Simulation summary

With r2SCAN on HSE06 geometries, we obtain for a defect pair of Hf on the Al site and a vacant Al site in theta-aluminum oxide (charge -1, spin 1/2, on the Al site with 4 O at a mean 1.77 Å and the Al site with 6 O at a mean 1.93 Å, about Cs symmetry, nucleus: Al with 4 O at 1.75 to 1.80 Å, 3.13 Å from the atom with the most spin, mean of 2 alike) (remark: the isotropic part lacks core polarization) a ²⁷Al isotropic hyperfine coupling constant of -1.25 MHz and an axial part b of the aluminum-27 hyperfine interaction (A∥ = A_iso + 2b) of 0.56 MHz.
Calculations on a defect pair of Ge on the Al site and a vacant Al site in wurtzite aluminum nitride (P6₃mc, no. 186) (charge -1, spin 1/2, about Cs symmetry, nucleus: Al with 4 N at 1.87 to 1.93 Å, 1.87 Å from the atom with the most spin, mean of 2 alike) with PBEsol on HSE06 geometries (remark: the isotropic part lacks core polarization) yield a ²⁷Al isotropic hyperfine coupling constant of -20.5 MHz and an axial part b of the aluminum-27 hyperfine interaction (A∥ = A_iso + 2b) of 0.72 MHz.